Calculated properties

amorphous InGaZnO4 (a-InGaZnO4), O atom (bonded to 3 In; 3.66 Å from the defect) at an O vacancy holding one H (charge +1; as H on metal; the missing O was bonded to 2 In and 1 Ga; nearest metals Ga at 1.9 Å, In at 2.1 Å, In at 2.7 Å, In at 3.5 Å and In at 3.6 Å) by HSE06 on r2SCAN geometries (remark: such values missed their lab check; a learned potential made the glass) => ¹⁷O quadrupolar coupling constant C_Q 4.90 MHz